Computed values

m-HfO₂, F–S defect pair (F_O–S_O), in its lowest form at each charge by r²SCAN (remark: not checked against measurements) => lowest eigenvalue of the elastic dipole tensor in charge state -1, with the Fermi level at the VBM (positive for lattice expansion) 7.9 eV, middle of the three eigenvalues of the elastic dipole P, charge state q = -1, Fermi level pinned at the VBM, P > 0 for expansion 17.5 eV, highest principal component of the elastic dipole tensor, P_max (charge state -1, Fermi level at the valence band maximum, positive for expansion of the host) 23.7 eV
theta-Al₂O₃, interstitial Ni, in the lowest form on its migration path by r²SCAN (remark: not checked against measurements) => minimum principal component of the elastic dipole tensor for q = 0 (positive = expansive) 9.5 eV, P2 (q = 0), elastic dipole tensor eigenvalue with P1 ≤ P2 ≤ P3 (positive for expansion) 17.0 eV, largest principal value of the elastic dipole tensor in charge state 0 (positive for lattice expansion) 19.4 eV